Calculated properties

With HISS, we obtain for a 2D form of Mo4S5Se2Te (Pm) (3-layer-thick film) (remark: doubtful) a harmonic average of the effective mass of holes over crystal directions of 0.514 mₑ.
Calculations on K-site Cs (next to 4 F and 2 H) in K2HF (P4/mmm) (site fraction 1/16) with MACE-MPA-0+D3(BJ) (machine-learned potential) yield a substitution energy of 0.33 eV.
Calculations on Pb2SeTe (Pmmn) with r2SCAN yield a lattice parameter a of 4.416 Å, a unit-cell parameter b of 7.722 Å and a c of 7.646 Å.
Calculations on a neutral Kr interstitial in KNiRhCl6 (P312) (27-atom cell, from the pure elements) with PBEsol yield a defect formation energy of 1.07 eV.